{"compound": "amorphous InGaZnO4 with a low mass density of 4.75 g cm⁻³", "system": "O atom (bonded to 2 In and 1 Ga; 2.50 Å from the defect) at an O vacancy (charge 0; the missing O was bonded to 2 In and 1 Ga; nearest metals Ga at 1.6 Å, In at 1.8 Å, In at 2.4 Å, Ga at 3.4 Å and In at 3.6 Å)", "method": "HSE06 on r2SCAN geometries", "remark": "such values missed their lab check; a learned potential made the glass", "C_Q(¹⁷O) [MHz]": 5.75}